Simulation summary

gas-phase dissociative electron attachment e⁻ + Y(NH2)(OiPr)2 → Y(OiPr)2 + NH2⁻; B2GP-PLYP-D3(BJ)//ωB97X-D3(BJ) (remark: not checked against measurements); thermochemical threshold energy at 0 K: 3.32 eV
gas-phase dissociative ionization e⁻ + HfF(NMe2)3 → HfF(NMe2)2 + NMe2⁺ (rearranged) + 2 e⁻; B2GP-PLYP-D3(BJ)//ωB97X-D3(BJ) (remark: not checked against measurements); thermochemical threshold energy at 0 K: 9.90 eV
gas-phase DEA pathway from Co(SiH₃)(CO)₃ to the fragment anion SiH₃⁻ and its neutral counterpart Co(CO)₃; CCSD(T)//ωB97X-D3(BJ) (remark: not checked against measurements; some of this molecule's thresholds have a large triples correction; spin-contaminated); thermochemical threshold energy at 0 K: 1.32 eV
gas-phase dissociative electron attachment e⁻ + S(OEt)2 → S(OEt)⁻ + OEt; PBE0-D3(BJ)//ωB97X-D3(BJ) (remark: not checked against measurements; a structure keeps a stray imaginary mode); thermochemical threshold energy at 0 K: 0.98 eV
the gas-phase dissociative ionization e⁻ + TeMe(NHtBu) → TeMe⁺ + NHtBu + 2 e⁻; B2GP-PLYP-D3(BJ)//ωB97X-D3(BJ) (remark: not checked against measurements); thermochemical threshold energy at 0 K: 10.33 eV
the gas-phase ion-pair formation e⁻ + SnH2(NMe2) → SnH2⁻ + NMe2⁺ (rearranged) + e⁻; r2SCAN-D4//ωB97X-D3(BJ) (remark: not checked against measurements); thermochemical threshold energy at 0 K: 6.27 eV
the gas-phase dissociative ionization e⁻ + SbH(NEtMe)2 → Sb(NEtMe)2 + H⁺ + 2 e⁻; B2GP-PLYP-D3(BJ)//ωB97X-D3(BJ) (remark: not checked against measurements); thermochemical threshold energy at 0 K: 16.21 eV
the gas-phase dissociative ionization e⁻ + BH(tBu)2 → B(tBu)2 + H⁺ + 2 e⁻; B2GP-PLYP-D3(BJ)//ωB97X-D3(BJ) (remark: not checked against measurements); thermochemical threshold energy at 0 K: 17.88 eV
gas-phase dissociative electron attachment e⁻ + BH(iPr)2 → B(iPr)2⁻ + H; CCSD(T)//ωB97X-D3(BJ) (remark: not checked against measurements); thermochemical threshold energy at 0 K: 4.07 eV
gas-phase dissociative electron attachment e⁻ + Se(NH2)(NEt2) → Se(NEt2)⁻ + NH2; ωB97M-V//ωB97X-D3(BJ) (remark: not checked against measurements); thermochemical threshold energy at 0 K: 0.71 eV
gas-phase ion-pair formation e⁻ + AlCl2(dmae) → AlCl2⁻ + dmae⁺ (rearranged) + e⁻, dmae: 2-dimethylaminoethoxo; CCSD(T)//ωB97X-D3(BJ) (remark: not checked against measurements); thermochemical threshold energy at 0 K: 8.56 eV
gas-phase dissociative ionization e⁻ + Cu(MeCp)2 → Cu(MeCp)⁺ + MeCp + 2 e⁻; ωB97M-V//ωB97X-D3(BJ) (remark: not checked against measurements); thermochemical threshold energy at 0 K: 9.17 eV
gas-phase dissociative ionization e⁻ + Sc(NH2)(NEtMe)2 → Sc(NH2)(NEtMe)⁺ (rearranged) + NEtMe + 2 e⁻; B2GP-PLYP-D3(BJ)//ωB97X-D3(BJ) (remark: not checked against measurements); thermochemical threshold energy at 0 K: 9.03 eV
gas-phase dissociative ionization of GeH₃[N(SiMe3)2] by electron impact into GeH₃⁺, neutral N(SiMe3)2 and 2 electrons, hmds: bis(trimethylsilyl)amido; PBE0-D3(BJ)//ωB97X-D3(BJ) (remark: not checked against measurements); thermochemical threshold energy at 0 K: 11.67 eV
gas-phase dissociative electron attachment e⁻ + ScH(iPr)2 → Sc(iPr)2 + H⁻; ωB97M-V//ωB97X-D3(BJ) (remark: not checked against measurements); thermochemical threshold energy at 0 K: 2.57 eV
the gas-phase dissociative ionization e⁻ + Si(NH2)(NMe2)2 → Si(NH2)(NMe2) + NMe2⁺ (rearranged) + 2 e⁻; PBE0-D3(BJ)//ωB97X-D3(BJ) (remark: not checked against measurements); thermochemical threshold energy at 0 K: 7.78 eV
Se(NiPr₂) + Cl⁻ channel of DEA to gaseous SeCl(NiPr₂); B2GP-PLYP-D3(BJ)//ωB97X-D3(BJ) (remark: not checked against measurements); thermochemical threshold energy at 0 K: -1.08 eV
gas-phase ion-pair dissociation e⁻ + SiH(NiPr₂) → Si(NiPr₂)⁺ + H⁻ + e⁻; CCSD(T)//ωB97X-D3(BJ) (remark: not checked against measurements); thermochemical threshold energy at 0 K: 8.40 eV
the gas-phase dissociative electron attachment e⁻ + WCl5(OtBu) → WCl5 + OtBu⁻; B2GP-PLYP-D3(BJ)//ωB97X-D3(BJ) (remark: not checked against measurements); thermochemical threshold energy at 0 K: 1.56 eV
TiCl₂(O₂CH) + Cl⁻ channel of DEA to gaseous TiCl₃(O₂CH); CCSD(T)//ωB97X-D3(BJ) (remark: not checked against measurements; some of this molecule's thresholds have a large triples correction); thermochemical threshold energy at 0 K: -0.17 eV
the gas-phase dissociative ionization e⁻ + YCl2(NMe2) → YCl(NMe2) + Cl⁺ + 2 e⁻; ωB97M-V//ωB97X-D3(BJ) (remark: not checked against measurements); thermochemical threshold energy at 0 K: 18.46 eV
gas-phase DI process e⁻ + GeCl₃(OSiH₃) → 2e⁻ + GeCl₃⁺ + SiH₃O; CCSD(T)//ωB97X-D3(BJ) (remark: not checked against measurements); thermochemical threshold energy at 0 K: 12.97 eV
gas-phase ion-pair formation e⁻ + Zr(OMe)3(OSiMe3) → Zr(OMe)3⁺ + OSiMe3⁻ + e⁻; ωB97M-V//ωB97X-D3(BJ) (remark: not checked against measurements); thermochemical threshold energy at 0 K: 8.66 eV
the gas-phase dissociative ionization e⁻ + Nb(iPr)Cl4 → Nb(iPr)Cl3 + Cl⁺ + 2 e⁻; PBE0-D3(BJ)//ωB97X-D3(BJ) (remark: not checked against measurements); thermochemical threshold energy at 0 K: 16.11 eV
the gas-phase dissociative electron attachment e⁻ + SbCl3(thf) → SbCl2(thf) + Cl⁻, thf: tetrahydrofuran; CCSD(T)//ωB97X-D3(BJ) (remark: not checked against measurements); thermochemical threshold energy at 0 K: -0.08 eV
the gas-phase dissociative electron attachment e⁻ + Co(MeCp)(C4H6) → Co(MeCp)⁻ + 1,3-C4H6, ligand: butadiene; r2SCAN-D4//ωB97X-D3(BJ) (remark: not checked against measurements); thermochemical threshold energy at 0 K: 2.27 eV
the gas-phase ion-pair formation e⁻ + AlMe2(NMe2) → AlMe2⁻ + NMe2⁺ (rearranged) + e⁻; B2GP-PLYP-D3(BJ)//ωB97X-D3(BJ) (remark: not checked against measurements); thermochemical threshold energy at 0 K: 9.00 eV
gas-phase dissociative ionization e⁻ + RhCp(vtms) → RhCp⁺ + SiMe3(vinyl) + 2 e⁻, vtms: vinyltrimethylsilane; ωB97M-V//ωB97X-D3(BJ) (remark: not checked against measurements); thermochemical threshold energy at 0 K: 8.67 eV
gas-phase ion-pair formation e⁻ + SeMe(NHtBu) → SeMe⁻ + NHtBu⁺ (rearranged) + e⁻; B2GP-PLYP-D3(BJ)//ωB97X-D3(BJ) (remark: not checked against measurements); thermochemical threshold energy at 0 K: 5.54 eV
the gas-phase dissociative ionization e⁻ + CoCp(C2Me2)(CO) → CoCp(C2Me2) + CO⁺ + 2 e⁻, C2Me2: 2-butyne; PBE0-D3(BJ)//ωB97X-D3(BJ) (remark: not checked against measurements; the double hybrid and the other functionals disagree; a ground state's spin is unsure); thermochemical threshold energy at 0 K: 14.78 eV
gas-phase dissociative ionization e⁻ + SiMe(NMe2)2 → SiMe(NMe2) + NMe2⁺ (rearranged) + 2 e⁻; CCSD(T)//ωB97X-D3(BJ) (remark: not checked against measurements); thermochemical threshold energy at 0 K: 7.96 eV
gas-phase dissociative electron attachment e⁻ + nacnac → CH3NC(CH3)CHC(CH3)NCH2 + H⁻, parent molecule: the neutral radical of the N,N'-dimethyl-2,4-pentanediiminato ligand; CCSD(T)//ωB97X-D3(BJ) (remark: not checked against measurements); thermochemical threshold energy at 0 K: 1.26 eV